Computed values

## thermal ALD of Mo on Mo(110) from Mo(N(CH3)2)4, then N2O, doses: 10 Pa for 2 s then 100 Pa for 10 s, with 5 s purges
a mean-field microkinetic model on RPBE//rev-vdW-DF2 (worse than guessing on published processes) results
remark: this model missed its lab check; the model has no sink for the precursor's carbon, so any that stays limits growth; saturation is unsure, as dense layers rebuild the surface; no growth of Mo, with solid Mo4O11 favoured; that may be false, as this functional puts deposition too far uphill
net areal density of Mo atoms added per cycle at 100 °C: 0.00 atoms/nm²
net areal density of Mo atoms added per cycle at 200 °C: 0.00 atoms/nm²
net areal density of Mo atoms added per cycle at 300 °C: 0.00 atoms/nm²
net areal density of Mo atoms added per cycle at 400 °C: 0.00 atoms/nm²